Calculated properties

r²SCAN+SOC predicts that Gd1 K1 Te2 (R-3m) (uniaxial [0001] strain of +1.6%) has a magnetic moment per atom of 1.74 μB per atom.

r²SCAN predicts that Al1 Ni2 Rh1 (P4/mmm) has a magnetic moment per atom of 0.30 μB per atom.

WC gives Cu2 Ir1 Pt1 (Fm-3m) (lattice fixed to that of PtAgCu2) a magnetic moment per atom of 0.00 μB per atom.

HISS predicts that NiSnO3 (R-3) has a magnetic moment per atom of 0.40 μB per atom.